Simulation summary

TaSi₄N₇ [F-43m]
functional: r²SCAN
bulk modulus B: 244 GPa

Sn₂HgLaP₂ [P-3m1]
functional: r²SCAN
bulk modulus B: 37 GPa

PtIn [P6/mmm]
functional: r²SCAN
bulk modulus B: 139 GPa

Co₄LuB₄ [P4₂/nmc]
functional: r²SCAN
bulk modulus B: 243 GPa

NaCu3Sn2O6 [C2/m]
functional: r²SCAN
bulk modulus B: 117 GPa

CuGaAlO3(OH) [Pmn21]
functional: r²SCAN+D4
bulk modulus B: 153 GPa

ordered Mg₀.₅Hg₀.₅SiP₂ [I-4]
functional: r²SCAN
bulk modulus B: 82 GPa

Fe₄NiTe₄ [I4/m]
functional: r²SCAN
bulk modulus B: 57 GPa

V₅Sn₁₂S₂₂ [P-1]
functional: r²SCAN+rVV10
bulk modulus B: 39 GPa

Fe₂NiCuSr₈Ge₄O₂₄ [P4mm]
functional: r²SCAN
bulk modulus B: 165 GPa

Ti₄Cu₃Te₈ [P-3m1]
functional: r²SCAN
bulk modulus B: 63 GPa

Au₄Ti₅ [C2/m]
functional: r²SCAN
bulk modulus B: 145 GPa

Cd4Te2SeS [I-4]
functional: r²SCAN+rVV10
bulk modulus B: 50 GPa

CaLa2O2 [I4/mmm]
functional: r²SCAN
bulk modulus B: 29 GPa

Al₁₂Cd₄BaSe₉S₁₂ [Cmm2]
functional: r²SCAN+rVV10
bulk modulus B: 36 GPa

TaZr₈Hf₁₁Zn₁₉N₄₀ [Cm]
functional: r²SCAN
bulk modulus B: 189 GPa

Ca₂P₂O₇ [C2/c]
functional: r²SCAN+rVV10
bulk modulus B: 86 GPa

Al₄Hg [P2₁/m]
functional: r²SCAN
bulk modulus B: 57 GPa

OsRu₃Zr₂Si₂ [Pn-3m]
functional: r²SCAN
bulk modulus B: 242 GPa

GaPtPd [Pnma]
functional: r²SCAN
bulk modulus B: 178 GPa

Ta3Nb [Fm-3m]
functional: r²SCAN+rVV10
bulk modulus B: 200 GPa

scheelite-type CaMoO4 [I41/a]
functional: r²SCAN+rVV10
bulk modulus B: 90 GPa
experiment: bulk modulus 83 GPa

NiSiO3 [P21/c]
functional: r²SCAN
bulk modulus B: 127 GPa

In₂MgK₂Cs₂As₄ [Pccm]
functional: r²SCAN+rVV10
bulk modulus B: 21 GPa